We ran r²SCAN with semicore states on a Zn atom (bonded to 5 O at 2.04 to 2.20 Å) in InGaZnO4 (amorphous) (quenched structure 5, no defects) (remark: such values missed their lab check; a learned potential made the glass) and found that its ⁶⁷Zn NMR quadrupolar coupling parameter C_Q is 11.0 MHz.